Simulation summary

formula  symmetry  system  method  remark  result
intermediate of the gas-phase protolysis Mo(CH2CHCH2)Cp(CO)2 + HCl → MoCpCl(CO)2 + CH3CHCH2  -  spin multiplicity 1, reacting bonds limited to the existing Mo-C and the new H-C  PW6B95-D3(BJ)//ωB97X-D3(BJ)  not checked against measurements  relative enthalpy at 298 K (vs. separated reactants) 86.7 kJ mol⁻¹
polar orthorhombic (Pca21) HfO2 with N on 1.56% of the anion sites and F on 1.56% of the anion sites  -  no external stress, supercell composition Hf32O62NF  HSE06  not checked against measurements  unit-cell edge length a 5.246 angstrom; b-axis lattice constant 5.038 angstrom; lattice parameter c 5.069 angstrom
Al(C2H5)2Br* → Al(C2H5)2* + Br* on Al/Sc-terminated Al3Sc(111)  -  -  harmonic transition-state theory on optB88-vdW//rev-vdW-DF2  the same calculation in rev-vdW-DF2 missed its lab check on barriers; an earlier saddle may be higher; no saddle was found on the path  log10 of the rate constant of the forward reaction in s⁻¹ at 200 °C 12.9; log10 of the rate constant of the forward reaction in s⁻¹ at 300 °C 13.0; log10 of the rate constant of the forward reaction in s⁻¹ at 400 °C 13.1; log10 of the reverse rate constant in s⁻¹ at 300 °C, per site at unit coverages 12.2; log10 of the reactive sticking coefficient at 300 °C 0.0
Ni2Si  Pnma  (011) top surface, current in that plane and perpendicular to [100], single crystal with fully diffuse surfaces  r²SCAN + a Boltzmann size-effect model  not checked against measurements; its bulk resistivity comes from a calculation that missed its lab check  ρ(295 K) of a square wire, w = h = 5 nm 43.6 micro-ohm cm; ρ(295 K) of a square wire, w = h = 10 nm 31.5 micro-ohm cm; ρ(295 K) of a square wire, w = h = 20 nm 25.3 micro-ohm cm
c-diindium trioxide  -  point defect Cd(In), charge -1, on the In site with 6 O at 2.13 to 2.23 Å, atom: O with 3 In at 2.11 to 2.17 Å and 1 Cd at 2.35 Å, 2.3 Å from the defect  HSE06 ΔSCF on r²SCAN geometries  such values missed their lab check  E_B(O 1s) − E_B(O 1s, perfect crystal) -0.67 eV
Mo(110), with half a layer of O in threefold hollows (2×1)  -  surface Mo atom (bonded to O and 10 Mo, and to C of the adsorbate; 1.1 Å below the adsorbate-free surface's top heavy atom) beside intact adsorbed butanal, coverage 0.89 per nm²  PBEsol ΔSCF on r²SCAN+rVV10 geometries  its lab check passed, but had no case like this  E_B(Mo 3d5/2) (E_F = 0, calibrated to one experimental line) 228.10 eV; ΔBE(Mo 3d5/2) vs. the substrate peak 0.21 eV
the gas-phase reaction MgCp(OtBu) → MgCp + OtBu  -  -  a collision-limit estimate on PBE0-D3(BJ)  not checked against measurements  maximum possible log10 k∞ at 200 °C, k∞ in s⁻¹ -22.6; maximum possible log10 k∞ at 300 °C, k∞ in s⁻¹ -15.2; maximum possible log10 k∞ at 400 °C, k∞ in s⁻¹ -10.1
a-SiO2 terminated by OH at an areal density of 4.1 nm⁻²  -  band of the O-H stretch of hydrogen-bonded OH bonded to Si (the lower in wavenumber of 2 such; one mode per cell) at the reacting site before the step O-H* + SiMe2(NMe2)2 → O-SiMe(NMe2)2* + CH4, cell area 1.5 nm²  r²SCAN+rVV10  one small patch, and a learned potential made the glass  mean internuclear distance r of the bonds taking part in the stretch 0.978 angstrom; Cartesian force constant of the bonded pair projected onto the bond axis 41.0 eV/Å²; d_HB(H···O) 1.68 angstrom